clean W(110) surface, bis(ethylbenzene)molybdenum adsorbed on a full inhibitor layer of ethanol (bound by EtOH → C2H5O* + ½ H2; 6.7 per nm²), less one molecule per cell,, 1.48 nm² cell by optB88-vdW//r2SCAN+rVV10 (remark: not checked against measurements; a better pose may have been missed; the reference layer relaxed to a lower form) → molecular ΔE_ads (negative for binding) -0.66 eV
amorphous Ta2O5 with 4.7×10¹⁴ OH/cm², aniline adsorbed, 1.27 nm² cell by ωB97M-V//r2SCAN+rVV10 (remark: not checked against measurements; one patch of a glass that a learned potential made; the slab has a lower form) → molecular ΔE_ads (negative for binding) -1.59 eV
a-Si3N4 with 4.3 NH2/nm² and 4.3 NH/nm², Hf(NO3)4 adsorbed on a full inhibitor layer of acetylacetone (enol) (bound by Hacac + NH2* → C5H7O2* + NH3; 3.4 per nm²), 1.16 nm² cell by r2SCAN+rVV10 (remark: not checked against measurements; one patch of a glass that a learned potential made; the slab has a lower form) → molecular ΔE_ads (negative for binding) -1.66 eV
amorphous SiO2 with 4.1×10¹⁴ OH/cm², tetrakis(dimethylamido)hafnium adsorbed on a full inhibitor layer of acetic acid (bound by AcOH + OH* → C2H3O2* + H2O; 3.4 per nm²), less one molecule per cell,, 1.45 nm² cell by r2SCAN+rVV10 (remark: not checked against measurements; one patch of a glass that a learned potential made; the slab has a lower form) → molecular ΔE_ads (negative for binding) -1.01 eV
clean Ru(0001) surface, (cyclopentadienyl)tris(dimethylamido)hafnium adsorbed on a full inhibitor layer of CF3COOH (bound by CF3COOH → C2O2F3* + ½ H2; 6.3 per nm²), 1.57 nm² cell by rev-vdW-DF2//r2SCAN+rVV10 (remark: not checked against measurements; the adsorbed precursor is ionized, so this holds only at about one per cell) → molecular ΔE_ads (negative for binding) -0.77 eV
amorphous Al2O3 with 7.2×10¹⁴ OH/cm², WCl5 adsorbed on a full inhibitor layer of bis(dimethylamino)dimethylsilane (bound by SiMe2(NMe2)2 + H* → SiC4H12N* + C2H7N; 1.8 per nm²), less one molecule per cell,, 1.11 nm² cell by rev-vdW-DF2//r2SCAN+rVV10 (remark: not checked against measurements; includes a rearrangement of the surface; one patch of a glass that a learned potential made; the slab has a lower form) → molecular ΔE_ads (negative for binding) -1.68 eV
clean Mo(110) surface, bis(dimethylamino)dimethylsilane adsorbed, 1.12 nm² cell by RPBE//r2SCAN+rVV10 (remark: not checked against measurements; crowded by its periodic images) → molecular ΔE_ads (negative for binding) 0.84 eV
(3 NH2 + 1 NH3) per 4 top Al atoms on AlN(0001), HfI4 adsorbed, 1.00 nm² cell by optB88-vdW//r2SCAN+rVV10 (remark: not checked against measurements; the polar slab has an unscreened field) → molecular ΔE_ads (negative for binding) -1.55 eV
clean Cu(111) surface, tetrakis(dimethylamido)hafnium adsorbed on a full inhibitor layer of methanethiol (bound by MeSH → CH3S* + ½ H2; 6.1 per nm²), less one molecule per cell,, 1.48 nm² cell by optB88-vdW//r2SCAN+rVV10 (remark: not checked against measurements; the inhibitors move aside, over an unknown barrier) → molecular ΔE_ads (negative for binding) -0.64 eV
amorphous HfO2 with 6.7×10¹⁴ OH/cm², WF6 adsorbed, 1.19 nm² cell by r2SCAN+rVV10 (remark: not checked against measurements; includes a rearrangement of the surface; one patch of a glass that a learned potential made) → molecular ΔE_ads (negative for binding) -2.47 eV
a-MoO3 surface (4.1 OH nm⁻²) representing the native oxide of molybdenum, MoO2Cl2 adsorbed on a full inhibitor layer of acetylacetone (enol) (bound by Hacac + OH* → C5H7O2* + H2O; 4.1 per nm²), less one molecule per cell,, 1.46 nm² cell by rev-vdW-DF2//r2SCAN+rVV10 (remark: not checked against measurements; it binds more strongly between the inhibitors; one patch of a glass that a learned potential made; the inhibitor has turned some surface atoms into loose molecules, and may etch) → molecular ΔE_ads (negative for binding) -0.50 eV
amorphous TiO2 with 4.1 OH per nm², bis(ethylcyclopentadienyl)ruthenium adsorbed on a full inhibitor layer of acetylacetone (enol) (bound by Hacac + OH* → C5H7O2* + H2O; 2.0 per nm²), 1.46 nm² cell by optB88-vdW//r2SCAN+rVV10 (remark: not checked against measurements; includes a rearrangement of the surface; one patch of a glass that a learned potential made) → molecular ΔE_ads (negative for binding) -1.43 eV
clean Pt(111) surface, dicarbonyl(cyclopentadienyl)(ethyl)ruthenium adsorbed, 1.07 nm² cell by r2SCAN+rVV10 (remark: its electronic state is in doubt) → molecular ΔE_ads (negative for binding) -2.70 eV
clean TiN (100) facet, pyridine adsorbed, 1.16 nm² cell by r2SCAN+rVV10 (remark: not checked against measurements) → molecular ΔE_ads (negative for binding) -1.34 eV
bare Co(0001), tetrakis(dimethylamido)hafnium adsorbed on a full inhibitor layer of 3-hexyne (bound by hexyne → C6H9* + ½ H2; 3.4 per nm²), 1.47 nm² cell by rev-vdW-DF2//r2SCAN+rVV10 (remark: not checked against measurements) → molecular ΔE_ads (negative for binding) -0.65 eV
Cu2O(100) with 5.6 bridging OH per nm² (a model of copper's native oxide), tetrakis(dimethylamido)hafnium adsorbed on a full inhibitor layer of bis(dimethylamino)dimethylsilane (bound by SiMe2(NMe2)2 + H* → SiC4H12N* + C2H7N; 1.4 per nm²), 1.43 nm² cell by HSE06-D3(BJ)//r2SCAN+rVV10 (remark: not checked against measurements) → molecular ΔE_ads (negative for binding) -1.01 eV
non-crystalline RuO2 skin on Ru(0001) carrying 3.8 OH groups per nm² (native oxide of ruthenium, modelled), tricarbonyl(trimethylenemethane)ruthenium adsorbed on a full inhibitor layer of (dimethylamino)trimethylsilane (bound by SiMe3(NMe2) + H* → SiC3H9* + C2H7N; 2.5 per nm²), 1.57 nm² cell by r2SCAN+rVV10 (remark: not checked against measurements; one patch of a glass that a learned potential made) → molecular ΔE_ads (negative for binding) -0.54 eV
wurtzite-structure (B4) CoO(0001) with 5.7 bridging OH per nm², standing in for the native oxide of cobalt, tetraisopropoxohafnium adsorbed, 1.40 nm² cell by optB88-vdW//r2SCAN+rVV10 (remark: not checked against measurements; includes a rearrangement of the surface; this method nearly closes the oxide's gap) → molecular ΔE_ads (negative for binding) -2.91 eV